First-principles data

crystal  symmetry  functional  superconducting critical temperature T_c (anisotropic Migdal–Eliashberg) [K]
cubic Re3Tc  Pm-3m  anisotropic Eliashberg theory in PBEsol  10.5
hexagonal Tc2Os  P6_3/mmc  anisotropic Eliashberg theory in PBEsol  4.9
ZrBeB  P-6m2  anisotropic Eliashberg theory in PBEsol  0.5
YZn5  P6/mmm  anisotropic Eliashberg theory in PBEsol  0.4
orthorhombic LaReSi2  Cmcm  anisotropic Eliashberg theory in PBEsol  0.9
cubic LiZrRuSn  F-43m  anisotropic Eliashberg theory in PBEsol  7.1
trigonal Sn2AsI2  P-3m1  anisotropic Eliashberg theory in PBEsol  3.6
hexagonal LaPdP  P6_3/mmc  anisotropic Eliashberg theory in PBEsol  0.0
Zr2TcAg  Fm-3m  anisotropic Eliashberg theory in PBEsol  1.2
tetragonal LaInSn2  P4/mmm  anisotropic Eliashberg theory in PBEsol  0.8
Ag2CdZn  P4/mmm  anisotropic Eliashberg theory in PBEsol  0.0
cubic IrPtP  F-43m  anisotropic Eliashberg theory in PBEsol  6.1